the gas-phase reaction SiCl3(CH2CH2CH3) + cyclo[OSiH2OSiH2OSiH2OSiH2] → SiCl2(CH2CH2CH3)(OSiH2OSiH2OSiH2OSiH2Cl), second reactant: a molecular model of a siloxane ring of four Si; surface modeled: silica
functional: ωB97M-V//ωB97X-D3(BJ)
remark: not checked against measurements
heat of reaction ΔH at 298 K: -33.6 kJ mol⁻¹
ΔG of reaction at 100 °C and 1 bar: 34.3 kJ mol⁻¹
ΔG of reaction at 200 °C and 1 bar: 53.8 kJ mol⁻¹
ΔG of reaction at 300 °C and 1 bar: 73.2 kJ mol⁻¹
ΔG of reaction at 400 °C and 1 bar: 92.6 kJ mol⁻¹

hydroxylated (1̄11) surface of monoclinic ZrO₂, with 4.5 bridging OH groups per nm², reaction [C4H9O]* + Ru(tmm)(CO)3 → [C4H9O]Ru(tmm)(CO)2* + CO (Ru(tmm)(CO)3 = tricarbonyl(trimethylenemethane)ruthenium) at a full inhibitor layer of butanal (bound by butanal + H* → C4H9O*; 3.0 per nm²), 1.33 nm² periodic slab, gas held at 10 Pa
functional: transition-state theory on ωB97M-V//r2SCAN+rVV10
remark: not checked against measurements; an unconfirmed saddle; the separated products may be too high; with estimated vibrations
log₁₀ of the net reaction rate per surface site (s⁻¹) at 150 °C, side reactions ignored: -14.8
log₁₀ of the net reaction rate per surface site (s⁻¹) at 250 °C, side reactions ignored: -12.0
log₁₀ of the net reaction rate per surface site (s⁻¹) at 350 °C, side reactions ignored: -10.2

amorphous InGaZnO4 of low density (5.53 g/cm³), O atom (bonded to 3 In and 1 Ga; 3.15 Å from the defect) at interstitial H (charge +1; as a hydroxyl; nearest metals In at 2.7 Å, In at 2.7 Å, Ga at 2.9 Å, In at 3.6 Å and Ga at 4.0 Å)
functional: LAK on r2SCAN geometries
remark: such values missed their lab check; a learned potential made the glass
¹⁷O C_Q: 2.64 MHz

parallel bilayer of ZrS2 on H-MoTe2 in AbA BcA stacking, stacking written from the bottom layer up, anion sites capitalized, lattice mismatch fully accommodated by strain
functional: LDA
remark: not checked against measurements; rough, as the gap is nearly or fully closed
vdW gap d_vdW (atomic plane to atomic plane): 2.953 angstrom
electrostatic potential offset between vacuum plateaus (top minus bottom): -479.2 mV
interlayer shear mode of rigid layers: 22.1 cm-1
rigid-layer breathing mode frequency: 40.4 cm-1

cubic BN, C_B center, charge +1, atom: C with 4 N at 1.51 Å, part of the defect
functional: PBEsol ΔSCF on r2SCAN geometries
remark: such values missed their lab check
C 1s XPS chemical shift vs. C on the N site (q = -1): 9.39 eV

atomic O adsorbed on amorphous HfO2 with 6.7 F per nm², adsorbate surface density 0.84 × 10¹⁸ m⁻²
functional: ωB97M-V//r2SCAN+rVV10
remark: not checked against measurements; one small patch, and a learned potential made the glass; the surface is metastable, as it has a lower form; a bond of the surface opens
adsorption energy (negative if bound): -2.27 eV
energy of adsorption from half an isolated O₂ molecule: 0.41 eV

gas-phase dissociative ionization e⁻ + Al(acac) → Al⁺ + acac + 2 e⁻, acac: acetylacetonato
functional: r2SCAN-D4//ωB97X-D3(BJ)
remark: not checked against measurements
thermochemical reaction threshold ΔE(0 K): 11.23 eV

amorphous In-Ga-Zn-O (In:Ga:Zn = 2:1:2), O atom (neighbours Ga at 1.83 Å (which has 3 O), In at 2.22 Å (5 O), In at 2.37 Å (6 O), In at 2.46 Å (6 O); 3.32 Å from the defect) at an O vacancy (charge +1; the missing O was bonded to 1 In and 2 Ga; nearest metals Ga at 1.7 Å, Ga at 1.9 Å, In at 2.6 Å, Ga at 3.1 Å and Zn at 3.4 Å)
functional: LAK on r2SCAN geometries
remark: not checked against measurements; a learned potential made the glass; this form is never the stable one in HSE06
contact hyperfine parameter for O-17: -43.0 MHz
smallest-magnitude principal value of the ¹⁷O hyperfine tensor: -30.3 MHz
intermediate-magnitude principal value of the ¹⁷O hyperfine tensor: -30.9 MHz
principal value of A(¹⁷O) with the largest magnitude: -67.7 MHz

Zn₂SiO₄ (amorphous), reaction Zn-O + H2O → Zn-OH + H-O of one molecule with one Zn-O bond, at one 2.09 Å bond picked for a low product, with the attacked Zn bonded to 4 O, and the leaving O to 1 Si and 2 Zn at angles of 97° and 137° to the bond, before the molecule comes
functional: r2SCAN+rVV10
remark: a learned potential made the glass
q_Bader(attacked Zn): 1.39 e
Bader charge q(O) of the leaving atom: -1.47 e

α-MoSi₂ [I4/mmm, #139], v_Mo center
functional: GGA-PBEsol
remark: not checked against measurements
change in defect formation energy at -1.5% volumetric strain under hydrostatic deformation: -69 meV
change in defect formation energy at +1.5% volumetric strain under hydrostatic deformation: 55 meV
formation energy relative to the unstrained crystal at -2% biaxial strain in the (001) plane: -281 meV
formation energy relative to the unstrained crystal at +2% biaxial strain in the (001) plane: 127 meV
formation energy change ΔE_form (uniaxial stress ∥ [100], -1% strain): -48 meV
formation energy change ΔE_form (uniaxial stress ∥ [100], +1% strain): 28 meV

gas-phase dissociation Zr(CF3)(OMe)3 → Zr(OMe)3 + CF3
functional: r2SCAN-D4//ωB97X-D3(BJ)
remark: not checked against measurements
dissociation energy at 0 K: 3.03 eV

the reaction WCl5(g) + 9/2 SiH4(g) → WSi2(s) + 5/2 SiCl2(g) + 9 H2(g)
functional: optB88-vdW//rev-vdW-DF2
remark: this method missed its lab check, putting depositions too far uphill
reaction energy without zero-point or thermal corrections: -0.49 eV
ΔG at 200 °C with each gas at 1 bar: -4.18 eV
ΔG at 300 °C with each gas at 1 bar: -4.87 eV
ΔG at 400 °C with each gas at 1 bar: -5.57 eV

surface reaction HCOO_ads → HCO_ads + O_ads on single-crystal Mo(321)
functional: harmonic transition-state theory on rev-vdW-DF2
remark: this method missed its lab check on barriers
200 °C forward rate constant, log10(k/s⁻¹): 9.1
300 °C forward rate constant, log10(k/s⁻¹): 9.7
400 °C forward rate constant, log10(k/s⁻¹): 10.1
log10 kb (s⁻¹ per site, unit coverages) at 300 °C: -1.0

clean Ru(0001) surface, reaction Hf(NO3)4 → HfN4O12* (with its ring open) at a full inhibitor layer of butanethiol (bound by BuSH → C4H9S* + ½ H2; 5.7 per nm²), less one molecule per cell,, supercell area of 1.57 nm²
functional: r2SCAN+rVV10
remark: not checked against measurements; the inhibitors move aside, over an unknown barrier
reaction energy with the products still adsorbed, referenced to the separated reactants: -2.38 eV

the gas-phase dissociative ionization e⁻ + TaCl4Br → TaCl3Br + Cl⁺ + 2 e⁻
functional: B2GP-PLYP-D3(BJ)//ωB97X-D3(BJ)
remark: not checked against measurements
thermochemical reaction threshold ΔE(0 K): 16.60 eV

gaseous tert-butylhydrazine (tBuNHNH2), N atom (bonded to H, N and C), isolated gas-phase molecule
functional: RPBE ΔSCF on r2SCAN+rVV10 geometries
N 1s BE (vs. E_vac, one-point calibration to experiment): 405.07 eV
N 1s core-level shift with respect to N bound to 3 H atoms in gaseous NH₃: -0.45 eV